Computed values

When Y3InAlN5 in R3m, rhombohedral is calculated with revTPSS, the effective mass of electrons is 0.38 m_0.
When C4H20Al4Cl2P2O6 in P-1, triclinic is calculated with SCAN, the effective mass of electrons is 1.48 m_0.